Q: What does DFT (r2SCAN) give for ZrO2 with a crystalline HfZr overlayer, with 7 interfacial O atoms per nm² (remark: a learned potential made the glass)?
A: The work function of the parted electrode is 3.673 eV and the unrelaxed work of separation is 3.012 J/m².

Q: What does DFT (r2SCAN) give for Al2O3 with a crystalline TaC overlayer (remark: a learned potential made the glass)?
A: The work function of the parted electrode is 3.577 eV and the unrelaxed work of separation is 1.140 J/m².

Task: estimate the DFT (r2SCAN) result for HfSiO4 with a Zr3Hf overlayer (remark: a learned potential made the glass).
Answer: work function of the parted electrode 3.336 eV and unrelaxed work of separation 3.041 J/m²

Q: What does DFT (r2SCAN) give for ZrO2 with a crystalline Mo3Ru overlayer (remark: a learned potential made the glass)?
A: The work function of the parted electrode is 3.929 eV and the unrelaxed work of separation is 2.835 J/m².

Q: What does DFT (r2SCAN) give for HfO2 with an Ag3Zr overlayer (remark: a learned potential made the glass)?
A: The work function of the parted electrode is 3.764 eV and the unrelaxed work of separation is 1.352 J/m².

Q: What does DFT (r2SCAN) give for ZrO2 with a crystalline Ir3Nb overlayer, with 4.5 interfacial O atoms per nm² (remark: a learned potential made the glass)?
A: The work function of the parted electrode is 5.473 eV and the unrelaxed work of separation is 3.364 J/m².

Task: estimate the DFT (r2SCAN) result for HfO2 with a GaHf overlayer (remark: a learned potential made the glass).
Answer: work function of the parted electrode 3.711 eV and unrelaxed work of separation 2.463 J/m²

Q: What does DFT (r2SCAN) give for crystalline IrW on amorphous HfSiO4 with 2 O/nm² between them (remark: a learned potential made the glass)?
A: The work function of the parted electrode is 5.141 eV and the unrelaxed work of separation is 1.492 J/m².

Q: What does DFT (r2SCAN) give for HfO2 with a crystalline Ir3Sc overlayer, with 2 interfacial O atoms per nm² (remark: a learned potential made the glass)?
A: The work function of the parted electrode is 4.234 eV and the unrelaxed work of separation is 3.641 J/m².

Q: What does DFT (r2SCAN) give for HfO2 with a crystalline MoAlC2 overlayer, with 7 interfacial O atoms per nm² (remark: a learned potential made the glass)?
A: The work function of the parted electrode is 5.689 eV.

Q: What does DFT (r2SCAN) give for MnW on amorphous HfO2 (remark: a learned potential made the glass)?
A: The work function of the parted electrode is 4.312 eV and the unrelaxed work of separation is 2.930 J/m².

Task: estimate the DFT (r2SCAN) result for ZrO2 with a Ru3Al overlayer (remark: a learned potential made the glass).
Answer: work function of the parted electrode 4.357 eV and unrelaxed work of separation 2.331 J/m²